First-principles data

C₆H₆N₂OSe₂ [P2₁] | rVV10 | bulk modulus: 16 GPa
Ga₃Ni₂Co₂Hf [P4̄m2] | MACE-MPA-0 (machine-learned potential) | bulk modulus: 162 GPa
TaW7 [C2/m] | PET-MAD-S 1.6 (machine-learned potential) | bulk modulus: 222 GPa
PtK₄P₂ [R3̄m] | PET-OMat-S (machine-learned potential) | bulk modulus: 17 GPa
Al4Si3GeO14 [R-3m] | MACE-MPA-0 (machine-learned potential) | bulk modulus: 240 GPa
Fe₃CrSe₄ [P4̄3m] | MACE-MPA-0 (machine-learned potential) | bulk modulus: 34 GPa
β-YPS | r2SCAN | bulk modulus: 149 GPa [lab value: Y2Si2O7 (γ, P21/c): bulk modulus = 112 GPa (ceramic)]
ordered Sr₀.₇₅Ca₀.₂₅O [Pm3̄m] | PBEsol | bulk modulus: 98 GPa
Fe₂La₃Ge₄ [C2/m] | MACE-MPA-0 (machine-learned potential) | bulk modulus: 66 GPa
Cd2GeSe4 [Ama2] | PET-OMAD-S (machine-learned potential) | bulk modulus: 33 GPa
Rb2SCl4 [I4/mmm] | r2SCAN | bulk modulus: 13 GPa
Cr₂LaSiGeC [P4mm] | r2SCAN | bulk modulus: 132 GPa